Compound	Case	Method	Remark	Potential energy V (zero for the slab at rest with the projectile far away) [eV]
α-quartz SiO2(0001) (9.7 geminal silanols per nm²) with 6.3 OH per nm² replaced by Cl	one impact of a neutral 25 eV Ar atom, along the normal, straight-in line passing 1.52 Å from Cl (z = +0.7 Å) and 1.33 Å from O (z = −2.2 Å), z from the top, slab at 0 K, when the projectile feels its largest force	PBEsol on r2SCAN geometries	not checked against measurements; one trajectory, not a mean	9.53
Cl-terminated Si(100)-(2×1) (one Cl per dimer atom)	one impact of a neutral 50 eV Xe atom, θ = 0°, impact point 0.1 Å from the uppermost Si atom, impact parameter 0.75 Å to an Cl at +1.9 Å and 0.10 Å to an Si at 0 Å relative to the top, Ts = 0 K, at the instant of maximum projectile force	r2SCAN+rVV10 on r2SCAN geometries	not checked against measurements; one trajectory, not a mean	11.20
monolayer of WSe2	one impact of a neutral 25 eV Ar atom, incident along the normal, aimed at a point 0.1 Å from the highest atom, which is Se, on a line that passes 0.10 Å from Se at the top and 1.81 Å from W 1.7 Å below the top, slab at 0 K, at the moment of the greatest force on the projectile	DFT-r2SCAN	not checked against measurements; one trajectory, not a mean	17.33
bare TiN(100)	one impact of a neutral 5 eV F atom, incident along the normal, aimed at a point 0.1 Å from the highest Ti atom, on a line that passes 0.10 Å from Ti 0.2 Å below the top and 0.10 Å from N 2.2 Å below the top, slab at 0 K, at the moment of the greatest force on the projectile	DFT-r2SCAN	not checked against measurements; one trajectory, not a mean	3.87
chlorinated monoclinic HfO2(-111), with 2.3 terminal Cl and 6.9 bridging Cl per nm²	one impact of a neutral 50 eV Ar atom, incident along the normal, on a line that passes 0.48 Å from Cl 1.1 Å above the top and 1.72 Å from Hf 0.6 Å below the top, slab at 0 K, at the moment of the greatest force on the projectile	r2SCAN+rVV10 on r2SCAN geometries	not checked against measurements; one trajectory, not a mean	21.88
bare Ru(0001)	one impact of a neutral 50 eV Ar atom, incident along the normal, aimed at a point 0.1 Å from the middle of the widest gap between the top atoms, on a line that passes 1.46 Å from Ru at the top and 1.58 Å from Ru at the top, slab at 0 K, at the moment of the greatest force on the projectile	DFT-r2SCAN	not checked against measurements; one trajectory, not a mean	25.10
bare a-Al2O3 surface	one impact of a neutral 25 eV Ar atom, at normal incidence, lateral offsets 0.79 Å from O (0.6 Å down from the top) and 0.88 Å from Al (1.2 Å down from the top), surface at 0 K, at F_max on the projectile	RPBE on r2SCAN geometries	not checked against measurements; one trajectory, not a mean; a learned potential made the glass	14.43